Computed values

crystal & system & method & remark & result \\
\hline
fluorinated rutile TiO2(110), with 5.2 terminal F and 5.2 bridging F per nm² & band of the symmetric Ti-F stretch of F bonded to two Ti (mixed with the motion of the slab's own bonds; 6 modes per cell), 1.1 nm² cell & r2SCAN+rVV10 & one of several forms of this termination & average interatomic distance in the bonds that stretch 1.973 Å; longitudinal Cartesian force constant between the bonded atoms 5.2 eV/Å² \\
uncovered (110) face of copper & band of the antisymmetric Cu-N stretch of N bonded to two C and two Cu (mixed with the skeletal bend at N bonded to two C and two Cu; one mode per cell) at the reacting site after the step SiMe3(NMe2) → SiMe3* + NMe2*, cell area 1.1 nm² & rev-vdW-DF2 & the product may have lower forms & average interatomic distance in the bonds that stretch 1.982 Å \\
amorphous SiO$_{2}$ with 4.1 OH/nm² & band of the symmetric C-H stretch of CH2 bonded to C and N (one mode per cell) at the reacting site after the step O-H* + (O)2Hf(NEtMe)2* → (O)3Hf(NEtMe)* + HNEtMe (earlier: Hf(NEtMe)4 binds at O-H and loses NEtMe as HNEtMe, then the grafted group loses NEtMe as HNEtMe to another O-H), cell area 1.5 nm² & rev-vdW-DF2 & one small patch, and a learned potential made the glass; the product may have lower forms & average interatomic distance in the bonds that stretch 1.109 Å \\
β-Si$_{3}$N$_{4}$(0001) with 6.0 NH$_{2}$/nm² and 6.0 NH/nm² & band of the N-H stretch of weakly hydrogen-bonded NH bonded to two Si (2 modes per cell) at the reacting site before the step N-H* + B2H6 → N-B2H5* + H2, cell area 1.5 nm² & r2SCAN+rVV10 & - & average interatomic distance in the bonds that stretch 1.021 Å; longitudinal Cartesian force constant between the bonded atoms 38.1 eV/Å²; hydrogen-bonding distance r(H···N) 2.24 Å \\